DFT results

When RaMgSi (space group P4/nmm) is calculated with r²SCAN, the mass per unit volume is 5.14 g/cm3, the formation energy ΔEcp relative to the most competing phases is -92 meV per atom, the cohesion energy is 2.98 eV/atom and the D(EF) is 0.09 per eV per atom. When Na2Ga2SiSe6 (space group I4/mcm) is calculated with r2SCAN+rVV10, the average surface energy of the equilibrium crystal shape is 0.34 J/m², the fractional area of the dominant set of symmetry-equivalent faces on the Wulff polyhedron is 51 %, the flatness of the Wulff polyhedron is 1, the elongation of the equilibrium crystal shape is 2.8, the ECS sphericity is 0.82 and the E_f of a 5 nm nanoparticle is -0.804 eV/atom. We ran r2SCAN+rVV10 on HgZnTe2 (space group P-4m2) and found that its volume per atom is 31.2 Å3/atom. We ran r²SCAN on Tb2Fe2NiSi5 (011) (space group Ibam) and found that its γ_surf is 1.68 J/m². We ran r²SCAN on NiSc6S5 (10-1) (space group C2/m) and found that its r2SCAN-calculated energy of nondissociative adsorption of NH3 is -0.98 eV. We ran r2SCAN+rVV10 on PbCdZn4BeIn8Se20 (space group P1) and found that its bulk modulus B is 39 GPa. We ran r²SCAN on Y7TcSi8O28 (001) (space group P1) and found that its γ_surf is 0.98 J/m². When Si2BP (space group I-42d) is calculated with r2SCAN+rVV10, the elongation of the equilibrium crystal shape is 1, the flatness of the Wulff polyhedron is 1, the average surface energy of the equilibrium crystal shape is 1.90 J/m², the E_f of a 5 nm nanoparticle is 0.013 eV/atom and the ECS sphericity is 0.96.